Calculated properties

PBE+D3(BJ) gives a 2D sheet of InGaSeTe (R3m, no. 160) (thickness of 2 layers) an electron effective mass of 0.13 m_e.
rev-vdW-DF2 predicts that a sheet of Sn2PtSSe5 (Cm) (2 layers) has a theoretical band gap of 0.66 eV.
GGA-PBE gives the point defect Ga(Si) in Pt4GeSi (C2/m, no. 12) (1 out of 4) a density of states within about 0.4 eV of the Fermi level of 0.291 states/eV per atom.
r2SCAN+rVV10 predicts that the neutral point defect Va(Fe) in Fe2Ni (I4/mmm, no. 139) (-0.5% biaxial (001) strain, 27-atom supercell, Fe-rich conditions) (remark: doubtful: it includes the strain energy of another functional's geometry) has a formation energy of 1.51 eV.